According to r2SCAN on r2SCAN+rVV10 geometries, the reaction Si-N + H2S → Si-SH + H-N of one molecule with one Si-N bond in amorphous SiOCN with 11% H (modelled as Si40O40N18C10H14) (at one 1.74 Å bond picked for a low transition state, with the attacked Si bonded to 1 O, 1 N and 2 C, and the leaving N to 1 H and 2 Si at angles of 113° and 121° to the bond) (remark: the same calculation in r2SCAN+rVV10 missed its lab check on reaction energies; the glass is a bond-switching model; the attacked bond doesn't fully break) has a reaction energy relative to the gas-phase molecule and the pristine glass (negative = exothermic) of 0.53 eV. At the r2SCAN+rVV10//rev-vdW-DF2 level, the bond-breaking step CH3CH2I* → CH3CHI* + H* on fluorine-precovered ruthenium (0001), 11.8 F nm⁻² (in-plane cell area 1.02 nm²) (remark: not checked against measurements) shows a ΔE_r (each adsorbed species calculated separately) of 1.49 eV. According to r2SCAN+rVV10//rev-vdW-DF2, C2H5* dissociating to CH3CH* + H* on Al/Cu-terminated θ-CuAl2(101) (remark: not checked against measurements) has a ΔE_r (each adsorbed species calculated separately) of 0.49 eV. According to RPBE//rev-vdW-DF2, HCO(a) → CO(a) + H(a) on Ti5Si3(0001)-Si/Ti (remark: not checked against measurements; the program warned about an electronic state) has a ΔE_r (each adsorbed species calculated separately) of -0.58 eV. According to rev-vdW-DF2, CH2C(ads) → CH2(ads) + C(ads) on Al-terminated NiAl(100) (remark: not checked against measurements) has a ΔE_r (each adsorbed species calculated separately) of -0.83 eV. At the rev-vdW-DF2 level, SiH3CH3* → CH3* + SiH3* on CoSi2(111) with Si termination and a CO precoverage of 3.6 per nm² (in-plane cell area 1.12 nm²) (remark: not checked against measurements) shows a ΔE_r (each adsorbed species calculated separately) of -0.48 eV. According to optB88-vdW//rev-vdW-DF2, the acetylacetonate detachment step Al(C5H7O2)Cl* → AlCl* + C5H7O2* on RuAl(110) (Al/Ru-terminated) (acac: acetylacetonate) (remark: this method puts whole depositions too far uphill) has a ΔE_r (each adsorbed species calculated separately) of 0.63 eV. At the HSE06-D3(BJ)//r2SCAN+rVV10 level, the ligand transfer F* + AlCl(CH3)2 → CH3* + AlFCl(CH3), which hands CH3 to the added Zr atom (originally bonded to 6 F) on β-ZrF4(100) + 1 ZrF4 unit (surface area of 1.54 nm² per cell) (remark: not checked against measurements; a surface atom is also pulled from its site; the product has a lower form) shows a ΔE_r from isolated reactants to desorbed products of 1.15 eV and a product desorption energy of 2.56 eV. According to rev-vdW-DF2//r2SCAN+rVV10, the etch step *RhF3 + *F → RhF4(g) (the Rh is an adatom, and takes F from the terrace) on (111) surface of rhodium carrying 1.0 F per nm² on the terrace (surface area of 0.99 nm² per cell) (remark: not checked against measurements; its electronic state is in doubt; r2SCAN+rVV10's magnetism here may be an artefact; the initial surface has a lower form) has a ΔE_rxn (to adsorbed products) of -0.13 eV and a reaction energy to the adsorbed product in its lowest form found of -0.32 eV. At the RPBE//rev-vdW-DF2 level, Hf(NH3)F3(a) → Hf(NH2)F3(a) + H(a) on HfN(100)-Hf/N (remark: this method puts whole depositions too far uphill) shows a ΔE_r (each adsorbed species calculated separately) of -1.34 eV. At the rev-vdW-DF2 level, Mo(NH3)P* → MoP* + NH3* on the Mo/N-terminated β-Mo2N(001) surface (remark: this method puts whole depositions too far uphill; the program warned about an electronic state) shows a ΔE_r (each adsorbed species calculated separately) of 0.18 eV. At the r2SCAN+rVV10 level, the reaction Si-Si + HCl → Si-Cl + H-Si of one molecule with one Si-Si bond in Si-rich a-SiN:H with 13 at.% H (Si52N56H16 model) (one 2.6 Å Si–Si bond chosen for a low-energy product, attacked Si bonded to 2 N and 2 Si, leaving Si bonded to 1 N and 3 Si at 109°, 112° and 126° to the bond) (remark: this method missed its lab check on reaction energies; the glass is a bond-switching model; the molecule splits at another bond first) shows a reaction energy relative to the gas-phase molecule and the pristine glass (negative = exothermic) of -0.99 eV. According to rev-vdW-DF2//r2SCAN+rVV10, the reaction SH* → S* + H* (decomposition of an adsorbed fragment; the group's H moves to a surface Ge atom that is bonded to its site, and its S atom bonds to a surface Ge atom that is two bonds from its site) at neighbouring atoms of two dimers in one row (Ge-SH and Ge-H) on otherwise clean Ge(001)-2×1 (2.56 nm² cell) (remark: not checked against measurements; a state with two lone dangling bonds may have a lower, spin-polarized form) has a reaction energy (negative = exothermic) of 0.30 eV. According to optB88-vdW//rev-vdW-DF2, the Langmuir–Hinshelwood step Al(CH3CH(CH2)CH3)2* + Ti(CH3)Cl3* → Al(CH3CH(CH2)CH3)2Cl* + Ti(CH3)Cl2* on the Al-terminated Al3Ti(110) slab (remark: this method puts whole depositions too far uphill) has a ΔE_r (each adsorbed species calculated separately) of 0.32 eV. At the r2SCAN+rVV10//rev-vdW-DF2 level, the reaction cyclo[C(CH3)CHCCHCH]* → cyclo[C(CH2)CHCCHCH]* + H* on Al-terminated D023-ZrAl3(110) (remark: not checked against measurements) shows a ΔE_r (each adsorbed species calculated separately) of 0.27 eV. At the rev-vdW-DF2 level, the reaction CCHCHCC* → CHCC* + CHC* on Si-terminated Mo5Si3(110) (remark: not checked against measurements) shows a ΔE_r (each adsorbed species calculated separately) of 0.65 eV. At the rev-vdW-DF2 level, Co(CO)2* → Co(CO)* + CO* on the Al/Co-terminated CoAl(110) surface with 13.2 preadsorbed Al atoms/nm² (in-plane cell area 0.91 nm²) (remark: this method puts whole depositions too far uphill) shows a ΔE_r (each adsorbed species calculated separately) of -0.44 eV. At the HSE06-D3(BJ)//r2SCAN+rVV10 level, the ligand transfer Cl* + Zn(C2H5)2 → C2H5* + ZnCl(C2H5), which hands C2H5 to a top Cu atom (originally bonded to 3 Cl) on CuCl(110) slab (surface area of 1.60 nm² per cell) (remark: not checked against measurements; other bonds change too; the product has a lower form; the whole slab distorted, so it may not be the real surface) shows a ΔE_r from isolated reactants to desorbed products of 1.21 eV and a product desorption energy of 1.26 eV. At the rev-vdW-DF2//r2SCAN+rVV10 level, the reaction SiH2Cl2(g) + NH2* → NH(SiH2Cl)* + HCl(g) (exchange with a surface group; the molecule's Si atom gives one of its own H atoms to the leaving group, and takes the surface's) at a surface Al atom on otherwise hydrogen-covered AlN(0001) surface (H on three top atoms in four, a neighbouring Al bears H, 1.00 nm² cell) (remark: not checked against measurements; the surface rearranged as it relaxed) shows a ΔE from infinitely separated reactants to infinitely separated products of -0.06 eV. At the optB88-vdW//rev-vdW-DF2 level, the surface reaction SiBr3CH3* → SiBr2CH3* + Br* over ZrSi2(021), Si-terminated, axes c < a < b (remark: not checked against measurements) shows a ΔE_r (each adsorbed species calculated separately) of -1.64 eV. At the RPBE//rev-vdW-DF2 level, the reaction NH3* → NH2* + H* on Ru/Si-terminated CsCl-type RuSi(110) precovered with 6.2 N per nm² (0.97 nm² cell) (remark: not checked against measurements; the surface itself rearranges; an adsorbed state may be short-lived) shows a ΔE_r (each adsorbed species calculated separately) of 0.73 eV. According to optB88-vdW//rev-vdW-DF2, the reaction CCCHCO* → CHCC* + CO* on Ir(100) (remark: not checked against measurements) has a ΔE_r (each adsorbed species calculated separately) of -0.39 eV. At the r2SCAN+rVV10//rev-vdW-DF2 level, the reaction SiHI3* → SiHI2* + I* on Si/Ti-terminated C54-TiSi2(131) (axes a < b < c) (remark: not checked against measurements) shows a ΔE_r (each adsorbed species calculated separately) of -1.13 eV. According to RPBE//rev-vdW-DF2, CH4(ads) → CH3(ads) + H(ads) on Mo(321) with a preadsorbed CH3 density of 7.2 nm⁻² (in-plane cell area 1.11 nm²) (remark: not checked against measurements; the search may have missed a lower arrangement of the layer) has a ΔE_r (each adsorbed species calculated separately) of 0.22 eV.